With PBEsol, we obtain for the (101) surface plane of YRhPO (No. 129) (d$_{slab}$ = 10.5 Å) a surface energy σ of 1.19 J/m².

Calculations on RuAl2 (Fddd) with r²SCAN yield a mean atomic volume of 13.7 A^3/atom.

With PBEsol, we obtain for the (110) surface plane of TiRh$_{8}$ (No. 139) (d$_{slab}$ = 5.7 Å) a surface energy σ of 2.61 J/m².

Calculations on the (101) surface plane of Y$_{3}$CuZn$_{2}$ (No. 123) (d$_{slab}$ = 9.9 Å) with HSE06 yield a work function of 3.33 eV.

Calculations on neutral $\mathrm{Bi_{Te}}$ (site 1 of 2) in Y$_{4}$BiTe$_{3}$ (No. 139) (supercell size: 40 atoms) with TM (remark: doubtful: the average over energy may be far from the value at the Fermi level itself, and can even change the other way) yield a density of states within about 0.4 eV of the Fermi energy of 0.504 states/eV per atom.

With revTPSS, we obtain for a sheet of ScInSb$_{6}$Se$_{8}$Te$_{4}$ (remark: doubtful) an electron affinity χ of 5.09 eV.

Calculations on the (100) surface plane of Sc$_{5}$HfN$_{4}$ (No. 12) (d$_{slab}$ = 6.7 Å) with r²SCAN yield a mean distance to the closest neighbouring atom of 2.207 Å, a film thickness (nucleus to nucleus) of 4.498 Å and a minimum distance between any two atoms of 2.189 Å.

With r2SCAN+SOC, we obtain for the (110) surface plane of Hf$_{3}$Ru$_{2}$Ir (No. 123) (d$_{slab}$ = 9.2 Å) a density of states within about 0.2 eV of the Fermi energy of 0.419 states/eV per atom.

Calculations on the (100) surface plane of Zn$_{2}$InAl$_{2}$ (No. 139) (d$_{slab}$ = 5.9 Å) with PBEsol yield a work function of 4.37 eV.

Calculations on the (10-10) surface of Cu2FeAlO4 (P-3m1) (4.9 Å film) with PET-OMat-S (machine-learned potential) yield a surface energy σ of 0.75 J/m².

Calculations on $\mathrm{Cl_{Se}}$ (next to 1 Mo and 2 V) in MoVSe$_{4}$ (No. 51) (sublattice concentration 1/16) with SevenNet-0 (machine-learned potential) (remark: doubtful: it includes the strain energy of another functional's geometry) yield a ΔE$_{sub}$ of -0.37 eV.

With HSE06, we obtain for Zr$_{2}$SiGeO$_{8}$ (No. 119) a density of 5.034 g cm⁻³, a mean distance to the closest neighbouring atom of 1.755 Å, a length of lattice vector a of 6.662 Å, a length of lattice vector c of 6.111 Å and an average distance d$_{avg}$ from Si to the 4 nearest atoms of 1.630 Å.